Simulation summary

Calculations on NiAs-type CuSn with r²SCAN yield a length of lattice vector a of 4.147 angstrom, a unit cell dimension c of 5.008 angstrom, a ρ_calc of 8.116 g/cm³, an average distance from each atom to its closest neighbor of 2.603 angstrom and a minimum distance from Sn to any other atom of 2.702 angstrom. Measurements on CuSn (P63/mmc) find a = 4.19, c = 5.08 Å (NiAs type).
With r²SCAN, we obtain for SnGe4 (R3m) a length of lattice vector a of 4.148 angstrom, a unit cell dimension c of 50.83 angstrom, a ρ_calc of 5.384 g/cm³, an average distance from each atom to its closest neighbor of 2.505 angstrom, a shortest Sn–X distance (X in the first shell) of 2.585 angstrom and a maximum first-shell bond length around tin of 2.654 angstrom.
With r²SCAN+D3(BJ), we obtain for 3R-NbS2 (-0.5% biaxial strain in the (0001) plane) a length of lattice vector a of 3.315 angstrom, a unit cell dimension c of 18.21 angstrom, a ρ_calc of 4.513 g/cm³, an average distance from each atom to its closest neighbor of 2.467 angstrom, a shortest Nb–X distance (X in the first shell) of 2.466 angstrom and a maximum first-shell bond length around niobium of 2.470 angstrom. When unstrained NbS2 (3R, R3m) is measured, a = 3.33, c = 17.81 Å. When unstrained NbS2 (rhombohedral, R3m) is measured, the density is 4.4 g/cm³ (298 K).
With rVV10, we obtain for triclinic PN2F5 (P1, #1) (at 1.5 GPa) (remark: doubtful) a length of lattice vector a of 4.509 angstrom, a cell parameter along the b axis of 4.771 angstrom, a unit cell dimension c of 5.332 angstrom and a volumetric change of -11.88 %.